Computed values

Compound, Symmetry, System, Functional, Remark, Result
GeBi2Se2Te2, "R3m, #160", -, PET-OMAD-S (machine-learned potential), doubtful: it includes the strain energy of another functional's geometry, E_form -0.2 eV atom⁻¹
Al6PAs2Sb3, "Pm, #6", "neutral missing aluminum atom (v_Al) (site 5 of 6), 48 atoms per supercell", GGA-PBEsol, -, mean outward displacement of first-shell atoms from the defect site -0.372 Å; maximum atomic displacement in the host lattice 0.593 Å
ordered AlP0.2As0.6Sb0.2, "R3m, #160", -, PET-MAD-S 1.6 (machine-learned potential), -, atomic volume 24 Å^3/atom
ZnBi, "Pbca, #61", "(001) facet, film thickness 8.2 Å", LDA, "doubtful: the k-points may have missed a band edge, or a crossing of bands", ionization potential (IP) 4.3 eV
Au4Al, "R-3m, #166", "(10-11) facet, film thickness 10.3 Å", GGA-PBEsol, doubtful, "near-Fermi-level density of states (DOS, window half-width ≈ 0.2 eV) 0.368 states/eV per atom"
MgSnN2, R3m, "O substituting for N (next to 3 Mg and 1 Sn), 1 in 14", SevenNet-0 (machine-learned potential), -, substitution energy E_sub -4.0 eV
NbMoN2, "Pmm2, #25", -, PBE+rVV10L, -, E_form -0.9 eV atom⁻¹
ordered AlAs0.25P0.75, "P-43m, #215", -, r²SCAN, -, B_0 87 GPa